Simulation summary

crystal  symmetry  case  functional  remark  result
titanium monosilicide  Cmmm  (100) surface plane, 9.0 Å slab  DFT-PBEsol  -  density of states within about 0.2 eV of the Fermi energy 0.764 states/eV per atom
Cd4S2Se3Zn  Imm2  -  Stillinger-Weber (force field)  -  G_VRH 34.82 GPa; E_VRH 87.65 GPa
CdCl2-type cobaltous chloride  R-3m  atomically thin sheet, layer count 2  PBE+U  -  ionization potential (IP) 7.38 eV
Cd2MgSSe2  P21  -  MACE-MPA-0 (machine-learned potential)  -  formation enthalpy -0.86 eV/atom
Ir7Pt  Cmmm  substitutional gallium on the platinum site, 1/4 substitution  DFT-PBEsol  -  substitution energy E_sub -0.68 eV
Al2GaN3  P3m1  neutral missing nitrogen atom (site 1 of 6), supercell of 48 atoms  DFT-PBE  -  mean outward NN displacement Δr around the defect -0.062 angstrom; largest displacement of a host atom 0.090 angstrom
MoSeTe  P63mc  -  rev-vdW-DF2  -  second-order elastic constant C33 52.03 GPa; second-order elastic constant C44 19.17 GPa
CaSO3  Pnma  -  DFT-PBE  -  volume 14.3 Å3/atom
CdMg3Te6Zn2  P31m  (10-10) surface plane, 13.4 Å slab  MACE-MPA-0 (machine-learned potential)  -  surface energy σ 0.21 J/m^2
γ-molybdenum monocarbide  -  neutral missing molybdenum atom, supercell of 36 atoms, under molybdenum-rich conditions  DFT-PBE  -  energy of formation 5.88 eV
Fe2MnNi7Pd2  Pm  -  SevenNet-l3i5 (machine-learned potential)  -  G_VRH 60.14 GPa; E_VRH 161.5 GPa; νH 0.343
Hg2Mg  C2/m  (001) surface plane, 13.5 Å slab  DFT-r2SCAN  doubtful: it includes the strain energy of another functional's geometry  surface energy σ 0.59 J/m^2